DFT results

wurtzite gallium nitride, Zn_Ga–Fe_Ga, N↑ − N↓ equivalent to 4 μB at q = 0 and 5 μB at q = -1, higher-lying local minimum at q = 0 | HISS (remark: such values missed their lab check) | vertical emission energy for radiative electron capture at charge state 0 2.57 eV | optical ionization energy (vertical) for electron detrapping from charge -1 3.76 eV | vertical optical emission energy, defect to valence band, charge -1 before capture 0.30 eV | Franck-Condon photoionization energy for hole release from charge 0 1.49 eV
zinc-blende aluminum arsenide, V_As defect, net spin moment: 1 μB for charge 0, 0 μB for charge -1 | HISS (remark: one charge is never the lowest (negative U); such values missed their lab check) | vertical emission energy for radiative electron capture at charge state 0 0.24 eV | optical ionization energy (vertical) for electron detrapping from charge -1 1.45 eV | vertical optical emission energy, defect to valence band, charge -1 before capture 0.92 eV | Franck-Condon photoionization energy for hole release from charge 0 2.14 eV
monoclinic ZrO2 in P21/c, As on O's site, on the O site with 4 Zr neighbours at a mean 2.21 Å, net spin 0 μB at charge +5 and 1 μB at charge +4, in a metastable form at charge +5 | HSE (remark: it has rearranged away from the named sites; one charge is never the lowest (negative U); an unsure charge correction; such energies were too low in their lab check) | vertical emission energy for radiative electron capture at charge state +5 0.83 eV | optical ionization energy (vertical) for electron detrapping from charge +4 5.12 eV
tetragonal strontium titanate, Al_Ti defect, net spin moment: 2 μB for charge +1, 1 μB for charge 0 | HISS (remark: one charge is never the lowest (negative U); depends on the cell's size; may include a distortion of the host itself; such values missed their lab check) | vertical emission energy for radiative electron capture at charge state +1 1.84 eV | Franck-Condon photoionization energy for hole release from charge +1 2.21 eV
3C-SiC in F-43m, Ag on Si's site, net spin 2 μB at charge -1 and 1 μB at charge -2 | HISS (remark: the spin is unsure; such values missed their lab check) | vertical emission energy for radiative electron capture at charge state -1 0.09 eV | optical ionization energy (vertical) for electron detrapping from charge -2 0.68 eV | vertical optical emission energy, defect to valence band, charge -2 before capture 2.07 eV | Franck-Condon photoionization energy for hole release from charge -1 2.67 eV
rutile titanium dioxide in P4₂/mnm, Os_Ti defect, net spin moment: 2 μB for charge +2, 3 μB for charge +1 | HISS (remark: depends on the cell's size; such values missed their lab check) | vertical emission energy for radiative electron capture at charge state +2 1.72 eV | optical ionization energy (vertical) for electron detrapping from charge +1 3.63 eV
diamond cubic silicon in Fd3̄m, Sn_Si–Ga_Si, net spin moment: 0 μB for charge +1, 1 μB for charge 0 | HISS (remark: one charge would lose its carrier to a band; such values missed their lab check) | vertical emission energy for radiative electron capture at charge state +1 1.34 eV | Franck-Condon photoionization energy for hole release from charge +1 0.08 eV
ordered Hf₀.₅Zr₀.₅O₂ in Pc, S_O defect, at an O site coordinated by 2 Hf and 1 Zr (mean distance 2.11 Å), magnetic moment 1 μB in charge state +1 and 0 μB in charge state 0 | HSE (remark: one charge is never the lowest (negative U); such energies were too low in their lab check) | vertical emission energy for radiative electron capture at charge state +1 3.09 eV | optical ionization energy (vertical) for electron detrapping from charge 0 5.01 eV
hexagonal lanthanum oxide, Sb_La defect, N↑ − N↓ equivalent to 0 μB at q = +2 and 1 μB at q = +1, higher-lying local minimum at q = +2 | r²SCAN (remark: one charge is never the lowest (negative U); such energies were too low in their lab check) | vertical emission energy for radiative electron capture at charge state +2 1.70 eV | optical ionization energy (vertical) for electron detrapping from charge +1 4.16 eV
wurtzite aluminum nitride in P6₃mc, Hᵢ–Ca_Al, net spin moment: 1 μB for charge -1, 0 μB for charge -2 | DD-r²SCAN (remark: one charge is never the lowest (negative U); the pair isn't bound at some charges; such values missed their lab check) | vertical emission energy for radiative electron capture at charge state -1 1.86 eV | optical ionization energy (vertical) for electron detrapping from charge -2 4.55 eV | vertical optical emission energy, defect to valence band, charge -2 before capture 2.10 eV | Franck-Condon photoionization energy for hole release from charge -1 4.79 eV
beta-silicon nitride, V_N–Al_Si, N site with 3 Si ligands, mean bond length 1.73 Å, net spin moment 0 μB when the charge is 0 and 1 μB when it is -1 | HSE (remark: such energies were too low in their lab check) | vertical emission energy for radiative electron capture at charge state 0 1.05 eV | optical ionization energy (vertical) for electron detrapping from charge -1 3.25 eV | vertical optical emission energy, defect to valence band, charge -1 before capture 2.51 eV | Franck-Condon photoionization energy for hole release from charge 0 4.72 eV
MgO in Fm-3m, Ti on Mg's site, net spin 0 μB at charge +2 and 1 μB at charge +1 | r²SCAN (remark: such energies were too low in their lab check) | vertical emission energy for radiative electron capture at charge state +2 1.87 eV | optical ionization energy (vertical) for electron detrapping from charge +1 4.30 eV | vertical optical emission energy, defect to valence band, charge +1 before capture 1.39 eV | Franck-Condon photoionization energy for hole release from charge +2 3.82 eV